First-principles data

compound, symmetry, case, theory, remark, result
Zn2IrTa, "F-43m, cubic", "(110) slab, 10.9 Å thick layer", HISS, -, theoretical band gap 0.00 eV
ordered Mg0.125Zn0.875O, "C2/m, monoclinic", "nickel-for-zinc substitution (Ni_Zn) (site 1 of 4), substitution level 1/21", HSE12s, -, theoretical widest gap near the Fermi level 3.495 eV; theoretical gap between filled and empty levels 3.495 eV; net spin moment of the cell 2 μB; largest spin moment on one atom 1.765 μB
Al4PAsSb2, "Amm2, orthorhombic", "silicon-for-phosphorus substitution (Si_P), substitution level 1/4", PBEsol+D3(BJ), -, theoretical widest gap near the Fermi level 0.625 eV; theoretical gap between filled and empty levels 0.000 eV
InSb5Te9, "P1, triclinic", "neutral antimony-on-tellurium antisite (Sb_Te) (site 5 of 9), periodic cell with 30 atoms", optPBE-vdW, -, theoretical gap between filled and empty levels 0.000 eV
strontium gallate (SrGa2O4), "Ama2, orthorhombic", "fluorine-for-oxygen substitution (F_O) (site 1 of 3), substitution level 1/24", r2SCAN+D3(BJ)-ATM, -, substitution energy 1.25 eV
rubidium hexafluororuthenate(V) (RbRuF6), -, "thin film exposing the (11-20) face, ca. 8 Å thick, outermost fluorine exchanged for chlorine", DFT (PBEsol), -, electron affinity 6.39 eV
GaAl3Mg2O8, "Cm, monoclinic", "neutral oxygen monovacancy (V_O) (site 6 of 6), periodic cell with 56 atoms", GW (G₀W₀@PBEsol), -, theoretical widest gap near the Fermi level 4.350 eV; theoretical gap between filled and empty levels 4.350 eV
AlCuPt2, "P4/mmm, tetragonal", -, DFT (PBEsol), -, density of states within about 0.4 eV of the Fermi level 0.221 states/eV per atom
BeCN2, "I-42d, tetragonal", "(110) slab, 13.6 Å thick layer", BEEF-vdW, doubtful: it includes the strain energy of another functional's geometry, surface energy 0.30 J/m2
cesium hexachlorostannate (Cs2SnCl6), "P-3m1, trigonal", -, DFT-LDA, doubtful: it includes the strain energy of another functional's geometry, energy of formation -1.69 eV/atom
RbGeBr2I, P21/m, "neutral I-on-Ge antisite, 30-atom cell", r2SCAN meta-GGA, -, net spin moment of the cell 1 μB; largest spin moment on one atom 0.203 μB
Cs2SnBr4I2, I4/mmm, "(100) surface, 7.9 Å film", DFT (PBEsol), -, electron affinity 5.14 eV
Y4ScSb5, I4/m, -, r2SCAN meta-GGA, -, volume 29.1 Å³/atom
BeHg3S4, Cm, -, r2SCAN meta-GGA, -, lattice constant a 13.33 Å; lattice constant b 3.937 Å; lattice constant c 6.956 Å
Co6Ru, "R-3, rhombohedral", -, GAM, -, net moment 1.76 μB/atom
CuEuOSe, "P4/nmm, tetragonal", "(100) slab, 7.8 Å thick layer", r2SCAN meta-GGA, -, net moment 1.56 μB/atom
Al5Ni4Ta, "P4/mmm, tetragonal", "(110) slab, 4.0 Å thick layer", HSE12s, -, theoretical band gap 0.00 eV
Ni3PdSe6, "R3, rhombohedral", "neutral nickel monovacancy (V_Ni) (site 2 of 3), periodic cell with 30 atoms", r2SCAN+rVV10, -, density of states within about 0.4 eV of the Fermi level 0.561 states/eV per atom
Ga6CuPd5, "Cmmm, orthorhombic", -, DFT (PBEsol), -, density of states within about 0.4 eV of the Fermi level 0.304 states/eV per atom
PtSrH4, "Immm, orthorhombic", "(001) slab, 7.0 Å thick layer", vdW-DF3-opt1, -, surface energy 0.37 J/m2
AlB6N7, "C2, monoclinic", "neutral nitrogen monovacancy (V_N) (site 3 of 4), periodic cell with 56 atoms", DFT (PBEsol), -, net spin moment of the cell 1 μB; largest spin moment on one atom 0.085 μB
RhPdCu6, P4/mmm, "neutral Cu vacancy (next to 8 Cu and 4 Pd), 32-atom cell", HSE06 hybrid DFT, -, density of states within about 0.4 eV of the Fermi level 0.365 states/eV per atom
GaAu, "Pnma, orthorhombic", "lead-for-gallium substitution (Pb_Ga), substitution level 1/16", HSE03, doubtful: it relaxed to a cell whose proportions differ from the given one's by over 8%, density of states within about 0.4 eV of the Fermi level 0.236 states/eV per atom
CaAu2Zn5, Immm, "(100) surface, 9.5 Å film", HISS, -, work function 3.79 eV